DFT results

## Ti2O3 [Immm]
DFT (LDA) results
density of states within about 0.4 eV of the Fermi energy: 0.508 states/eV per atom

## Mg$_2$ZrO$_4$ [C2/m], (010) surface, 5.0 Å thick
HISS+SOC results
computed minimum direct band gap: 2.841 eV

## Sc$_2$In$_3$Ga$_3$N$_8$ [P3m1], point defect $\mathrm{Cd_{Ga}}$ (site 1 of 3), site fraction 1/12
r2SCAN+D3(BJ) results
ΔE$_{sub}$: 3.1 eV

## Sr$_3$CuPtO$_6$ [C2/c], point defect $\mathrm{Nb_{Pt}}$, site fraction 1/4
r2SCAN+rVV10 results
remark: not the ground state
computed widest DOS gap near the Fermi level E$_F$: 1.227 eV
computed E$_{gap}$ (HOMO-LUMO): 0.000 eV

## CaMgZn$_2$Al [I$\bar{4}$m2], (100) surface, 8.4 Å thick
DFT (LDA) results
density of states within about 0.2 eV of the Fermi energy: 0.592 states/eV per atom

## Mg$_2$ScZrAu$_2$Ag$_2$ [P$\bar{4}$m2], point defect $\mathrm{Ta_{Zr}}$, site fraction 1/4
DFT-HSE06 results
remark: doubtful: it includes the strain energy of another functional's geometry
ΔE$_{sub}$: 1.7 eV

## Ir2Si [Pnma], Co substituting for Si, 1 in 8
DFT-r2SCAN results
cell length a: 5.257 Å
length of lattice vector b: 3.995 Å
cell length c: 7.674 Å
average distance from the dopant site to its 7 nearest neighbors: 2.526 Å
relative change in volume per atom: -0.117 %

## δ-AuSn [P63/mmc], Li substituting for Au, 1 in 16
DFT-HSE06 results
remark: doubtful: it includes the strain energy of another functional's geometry
ΔE$_{sub}$: -0.4 eV

## A15 Mo$_3$Ge, point defect $\mathrm{W_{Mo}}$, site fraction 1/24
DFT-r2SCAN results
ΔE$_{sub}$: 0.4 eV

## SrCoSeO$_6$ [P312], (11$\bar{2}$0) surface, 7.3 Å thick
r2SCAN+rVV10 results
EA: 6.1 eV

## Nb$_2$Si$_{25}$C$_{27}$ [I$\bar{4}$m2], middle pair
DFT-r2SCAN results
energy change ΔE on forming the pair from isolated defects: -0.172 eV

## Sc$_2$IrO$_6$ [P4$_2$/mnm], (001) surface, 9.3 Å thick
HSEsol+SOC results
computed band gap: 0.0 eV

## Fr2LiYAt6 [I4/mmm]
DFT-r2SCAN results
remark: doubtful: the k-mesh, or the interpolation on it, may be too coarse
cell length a: 8.800 Å
cell length c: 12.34 Å

## CuAg$_3$Cd$_2$Si$_2$Te$_8$ [C2]
DFT-PBEsol results
remark: doubtful: the gap is so narrow that the bands may be inverted
CBM effective mass: 0.04 m0

## In$_4$GaP$_5$ [I$\bar{4}$], neutral point defect $\mathrm{P_{In}}$, 30-atom supercell, referenced to the pure elements
SevenNet-l3i5 (machine-learned potential) results
ΔE$_f$: 1.5 eV

## Ag4CuAl3 [P2/m], neutral Ag vacancy (next to 4 Ag, 4 Al and 4 Cu), 32-atom cell
DFT-HSE06 results
density of states within about 0.4 eV of the Fermi energy: 0.226 states/eV per atom

## TaIr$_3$ [R$\bar{3}$m], (0001) surface, 17.8 Å thick
HSE12s results
density of states within about 0.2 eV of the Fermi energy: 0.433 states/eV per atom

## In4GaAs2Sb3 [Imm2], (100) surface, 4.4 Å film
DFT-PBEsol results
IP: 4.9 eV

## Cd$_3$O$_2$S [Cc], (010) surface, 5.7 Å thick
r2SCAN+rVV10 results
remark: doubtful: it includes the strain energy of another functional's geometry
surface energy: 0.7 J m⁻²

## Pd$_4$Si, film, in (101) orientation,, ≈9 Å thick, Pd → Pt substitution at the outermost Pd sites
vdW-DF2 results
density of states within about 0.2 eV of the Fermi energy: 0.454 states/eV per atom

## Ni$_3$AgSn$_3$ [Cm], (010) surface, 4.1 Å thick
PET-OMat-S (machine-learned potential) results
surface energy: 0.9 J m⁻²

## Ru2RhAl3 [P-3m1], neutral Rh vacancy, 36-atom cell, from the pure elements
DFT-r2SCAN results
ΔE$_f$: 2.8 eV

## Mg$_3$Y$_3$PtSi$_2$ [P31m], point defect $\mathrm{Zn_{Si}}$, site fraction 1/12
DFT-r2SCAN results
ΔE$_{sub}$: 1.5 eV

## Nb3V2W3 [Cmmm]
HISS results
computed band gap: 0.0 eV

## UNi$_2$Si$_2$ [Fmmm], point defect $\mathrm{Ga_{Si}}$, site fraction 1/12
DFT-PBEsol results
density of states within about 0.4 eV of the Fermi energy: 1.568 states/eV per atom
degree of spin polarisation around E$_F$: 0.62 %
total spin moment per cell: 0.286 μB
maximum spin magnetic moment on a single atom: 1.585 μB

## In$_2$PAs [Pca2$_1$]
PET-OMAD-S (machine-learned potential) results
atomic volume: 24 A^3/atom

## ZrP2O7 [Pnnm], As substituting for P, 1 in 8
DFT-HSE06 results
computed widest DOS gap near the Fermi level E$_F$: 6.161 eV
computed E$_{gap}$ (HOMO-LUMO): 6.161 eV

## Ca$_3$YHf$_2$As$_6$ [C2/m], (010) surface, 17.8 Å thick
DFT-HSE06 results
remark: doubtful: it includes the strain energy of another functional's geometry
surface energy: 1.1 J m⁻²

## LaPtAs [I4$_1$md], (110) surface, 5.9 Å thick
DFT-HSE06 results
computed band gap: 0.7 eV

## ScHf$_2$Zn$_9$ [C2/m], (100) surface, 8.4 Å thick
SevenNet-0 (machine-learned potential) results
surface energy: 1.2 J m⁻²

## Cu$_4$Zn$_5$ [I4/mmm], (110) surface, 11.2 Å thick
SCAN+rVV10 results
remark: doubtful
density of states within about 0.2 eV of the Fermi energy: 0.239 states/eV per atom

## SnPb2TeO4Br2 [Amm2]
MACE-MPA-0 (machine-learned potential) results
shear modulus (VRH average): 19.62 GPa
VRH Young's modulus: 51.57 GPa
highest Γ-point phonon frequency of the simulation cell: 528.7 cm^-1
Hill-averaged Poisson ratio: 0.314
aggregate compressional wave velocity V$_P$: 3.219 km/s
speed of sound (shear waves, polycrystal): 1.677 km/s